O<sub>2</sub>Si (Ima2, #46) (-0.75% uniaxial strain along [100]) was studied in DFT (PBEsol), where its strain energy equals 0.028 meV/atom and its uniaxial stress (tension positive) equals -0.087 GPa. Within PBE+D3(BJ), Mo<sub>3</sub>S<sub>4</sub>Se<sub>4</sub>W (P3m1, #156) (-1.5% uniaxial strain along [11-20]) is found to have a strain energy of 2.761 meV/atom and a uniaxial stress (tension positive) of -3.169 GPa. Within MACE-MPA-0 (machine-learned potential), B<sub>4</sub>Rh<sub>5</sub> (P6<sub>3</sub>/mmc, #194) (+2% uniaxial strain along [11-20], other dimensions held) is found to have a strain energy of 4.794 meV/atom and a uniaxial stress (tension positive) of 6.799 GPa. Within DFT (PBE), Cd2MgSeTe2 (P3m1) (+2% biaxial strain in the (0001) plane) is found to have a strain energy of 5.080 meV/atom and an average in-plane normal stress (+ tensile, − compressive) of 1.280 GPa. CaCu<sub>2</sub>O<sub>4</sub>Sr (P4/mmm, #123) (-1% biaxial strain in the (110) plane) was studied in PET-OMat-S (machine-learned potential), where its strain energy equals 1.978 meV/atom and its average in-plane normal stress (+ tensile, − compressive) equals -2.526 GPa. Within DFT-LDA, AsGaPTl (Pmm2, #25) (+1% uniaxial strain along [001]) is found to have a strain energy of 0.469 meV/atom and a uniaxial stress (tension positive) of 0.632 GPa. C14 TiZn2 (P63/mmc) (+1.5% biaxial strain in the (0001) plane) was studied in PET-OMat-S (machine-learned potential), where its strain energy equals 3.978 meV/atom and its average in-plane normal stress (+ tensile, − compressive) equals 2.713 GPa. A 2D sheet of BN (+2.4% uniaxial strain along a shortest lattice vector) was studied in DFT-LDA, where its strain energy equals 12.56 meV/atom and its σ<sub>2D</sub> (uniaxial, tensile positive) equals 6.466 N/m. MoB2 (P63/mmc) (+2.25% uniaxial strain along [1-100]) was studied in PET-MAD-S 1.6 (machine-learned potential), where its strain energy equals 6.514 meV/atom and its uniaxial stress (tension positive) equals 10.00 GPa. Within rev-vdW-DF2, SnGe3Se2Te2 (Pm) (-3% biaxial strain in the (001) plane) is found to have a strain energy of 16.98 meV/atom and an average in-plane normal stress (+ tensile, − compressive) of -3.300 GPa. Within PET-OMat-S (machine-learned potential), rutile-type IrO<sub>2</sub> (-1.5% biaxial strain in the (001) plane) is found to have a strain energy of 6.524 meV/atom and an average in-plane normal stress (+ tensile, − compressive) of -6.587 GPa. infinite-layer CaCoO<sub>2</sub> (P4/mmm, #123) (+1.6% uniaxial strain along [100], other dimensions held) was studied in BLYP+U (remark: doubtful: it includes the strain energy of another functional's geometry), where its strain energy equals -9.024 meV/atom. Within MACE-MPA-0 (machine-learned potential), Ge<sub>3</sub>Si<sub>3</sub>Sn<sub>2</sub> (Cm, #8) (+0.8% uniaxial strain along [001]) is found to have a strain energy of 0.339 meV/atom and a uniaxial stress (tension positive) of 0.543 GPa. α-LiAlO2 (R-3m) (-0.5% uniaxial strain along [0001]) was studied in rigid-ion Morse (force field), where its strain energy equals 0.157 meV/atom and its uniaxial stress (tension positive) equals -1.270 GPa. Within GFN1-xTB (tight binding), CV2 (P-3m1) (+2.25% biaxial strain in the (0001) plane, other dimensions held) is found to have a strain energy of 12.74 meV/atom and an average in-plane normal stress (+ tensile, − compressive) of 6.731 GPa. BiISe (Pnma, #62) (+1.6% uniaxial strain along [010]) was studied in PBE+D3(BJ), where its strain energy equals 1.000 meV/atom and its uniaxial stress (tension positive) equals 0.630 GPa. Within MACE-MPA-0 (machine-learned potential), YNbO4 (P21/c) (+2.4% biaxial strain in the (001) plane, other dimensions held) is found to have a strain energy of 17.20 meV/atom and an average in-plane normal stress (+ tensile, − compressive) of 7.981 GPa. Within DFT (PBEsol), ClCs<sub>2</sub>F (R-3m, #166) (-1.2% biaxial strain in the (0001) plane) is found to have a strain energy of 0.730 meV/atom and an average in-plane normal stress (+ tensile, − compressive) of -0.287 GPa. Within rigid-ion Morse (force field), MgO<sub>3</sub>Zn<sub>2</sub> (P3m1, #156) (-1.5% biaxial strain in the (10-10) plane) is found to have a strain energy of 2.271 meV/atom and an average in-plane normal stress (+ tensile, − compressive) of -2.029 GPa. Within DFT (PBE), CdMg<sub>3</sub>O<sub>6</sub>Zn<sub>2</sub> (Cm, #8) (+2% biaxial strain in the (001) plane) is found to have a strain energy of 4.544 meV/atom and an average in-plane normal stress (+ tensile, − compressive) of 2.891 GPa. Within DFT (PBEsol), MoO<sub>12</sub>W<sub>3</sub> (P4mm, #99) (-1% biaxial strain in the (001) plane) (remark: doubtful) is found to have a strain energy of 4.125 meV/atom. Within DFT (PBE), AlGa<sub>2</sub>P<sub>3</sub> (P3m1, #156) (-0.5% biaxial strain in the (11-20) plane) is found to have a strain energy of 0.625 meV/atom and an average in-plane normal stress (+ tensile, − compressive) of -0.869 GPa. AlGaO<sub>4</sub>Zn (Imma, #74) (+3% biaxial strain in the (100) plane) was studied in DFT (PBEsol), where its strain energy equals 20.36 meV/atom and its average in-plane normal stress (+ tensile, − compressive) equals 10.87 GPa. GeO<sub>4</sub>Si (P2<sub>1</sub>, #4) (+2.25% shear strain between [001] and [010]) was studied in DFT (PBE), where its strain energy equals 1.304 meV/atom and its shear stress component equals 1.194 GPa. NbWCN (Pmma) (-3% biaxial strain in the (001) plane) was studied in r2SCAN meta-GGA (remark: doubtful), where its strain energy equals 46.43 meV/atom. Within PET-MAD-S 1.6+D3(BJ) (machine-learned potential), Al<sub>2</sub>GaO<sub>6</sub>Sc (R3, #146) (-2.25% biaxial strain in the (0001) plane, other dimensions held) is found to have a strain energy of 18.19 meV/atom and an average in-plane normal stress (+ tensile, − compressive) of -14.30 GPa. Within PET-OMat-S (machine-learned potential), Co<sub>4</sub>RuSi<sub>10</sub> (R-3m, #166) (-1.5% uniaxial strain along [0001]) is found to have a strain energy of 1.719 meV/atom and a uniaxial stress (tension positive) of -2.781 GPa. Within PET-OMAD-S (machine-learned potential), LiZnP (F-43m) (-1% biaxial strain in the (001) plane) is found to have a strain energy of 1.459 meV/atom and an average in-plane normal stress (+ tensile, − compressive) of -1.548 GPa. Hf<sub>2</sub>O<sub>8</sub>TiZr (P-42m, #111) (+1.6% uniaxial strain along [100], other dimensions held) was studied in MACE-MPA-0+D3(BJ) (machine-learned potential), where its strain energy equals 3.347 meV/atom and its uniaxial stress (tension positive) equals 5.927 GPa. Within r2SCAN meta-GGA, Mg6SeTe5 (Cmmm) (+0.8% biaxial strain in the (001) plane) is found to have a strain energy of 1.015 meV/atom and an average in-plane normal stress (+ tensile, − compressive) of 0.793 GPa. monoclinic O<sub>3</sub>Sc<sub>2</sub> (+4.5% uniaxial strain along [001], other dimensions held) was studied in DFT (PBEsol), where its strain energy equals 21.87 meV/atom and its uniaxial stress (tension positive) equals 13.53 GPa. A 2D sheet of MoS<sub>4</sub>W (+1% uniaxial strain in its plane, at right angles to a shortest lattice vector) was studied in GFN1-xTB (tight binding), where its strain energy equals 1.201 meV/atom and its σ<sub>2D</sub> (uniaxial, tensile positive) equals 1.150 N/m.